Computed values

Nb4N3 in I4/mmm, tetragonal, Al_i diffusion by RPBE on r²SCAN geometries (remark: not checked against measurements) -> migration barrier (within the (001) plane) 2.76 eV, upper bound on the migration barrier (in all three dimensions) 3.95 eV, solution energy at the highest saddle (against bulk Al) 7.51 eV
MoF6 adsorbed on 4H-SiC(0001), with one OH on each top Si atom, coverage 1.02 per nm², intact by r²SCAN+rVV10 (remark: not checked against measurements; the gap nearly closes, so it's sensitive to the cell and method; an idealized termination) -> adsorption energy (negative if bound) -0.34 eV
the reaction CH2C* → CH2* + C* on Si-terminated Mo3Si(110) by optB88-vdW//rev-vdW-DF2 (remark: the same calculation in rev-vdW-DF2 missed its lab check) -> activation barrier from the adsorbed reactant 1.80 eV
Cu2O(100) surface bearing 5.6 bridging OH groups per nm², representing the native oxide of copper, reaction [C4H9O3P]H* + HfCl4 → [C4H9O3P]HfCl3* + HCl at a full inhibitor layer of butylphosphonic acid (bound by BuPO3H2 + OH* → PC4H10O3* + H2O; 5.6 per nm²), 10 Pa gas pressure, 1.43 nm² cell by transition-state theory on rev-vdW-DF2//r²SCAN+rVV10 (remark: not checked against measurements; from a constrained structure, not a true saddle; the final products' energy is unknown; with estimated vibrations) -> log10 of the net rate per site in s⁻¹, ignoring competing reactions (150 °C) -50.7, log10 of the net rate per site in s⁻¹, ignoring competing reactions (250 °C) -41.0, log10 of the net rate per site in s⁻¹, ignoring competing reactions (350 °C) -34.5
zinc-blende indium(III) phosphide in F-43m, cubic, Pd in an interstitial position by r²SCAN+rVV10 with HSE06 band edges (remark: a lower state may be missing; such peaks were too low in GaN) -> emission peak if radiative (electron capture at charge +1) 1.02 eV
bare Si(100), with buckled dimers (p(2×2)) versus methylated amorphous SiO2 (a model of SiOCH), with 2.8 Si-CH3 and 1.4 OH per nm², initial uptake of GeCl4 with no inhibitor, precursor at 10 Pa by transition-state theory on r²SCAN+rVV10 (no better than guessing on published processes) (remark: this method missed its lab check on sticking probabilities; first steps on ideal surfaces, not a film's selectivity; one patch of a glass that a learned potential made; the slab may have a lower form; this approach missed its lab check on selectivity; uptake on bare Si may be too low) -> log10 of the uptake rate on bare Si over that on SiOCH (400 °C) 7.5, log10 of the uptake rate on bare Si over that on SiOCH (500 °C) 6.7, log10 of the uptake rate on bare Si over that on SiOCH (600 °C) 6.0
rutile TiO2, (111) film clamped to the lattice of WO2, space group C2/c, the ideal rutile cell's axes a ≤ b, single domain at 0 K and fixed strain by DFT (LDA) (remark: the same calculation in r2SCAN+rVV10 missed its lab check; undoped rutile TiO2 comes out much too soft) -> lowest principal static permittivity 41.4, middle principal static permittivity 76.8, highest principal static permittivity 135
cyclo[CH2CH2CH2CH2CHCH](ads) on Mo(111) by detailed balance with unit sticking on optB88-vdW//rev-vdW-DF2 (remark: the same calculation in rev-vdW-DF2 missed its lab check on binding energies) -> log10 of the desorption rate constant in s⁻¹ (200 °C) 1.4, log10 of the desorption rate constant in s⁻¹ (300 °C) 4.3, log10 of the desorption rate constant in s⁻¹ (400 °C) 6.3